DFT results

Q: What does hybrid DFT (HSE06) give for Al2Te3 [I41md]?
A: The calculated E_g is 2.3 eV.
Experimentally, Al2Te3 (hexagonal, P63mc) has a band gap of 2.3 eV.

Task: estimate the DFT (r2SCAN) result for AsPtSbSr [P21/m].
Answer: density of states within about 0.4 eV of the Fermi energy 0.321 states/eV per atom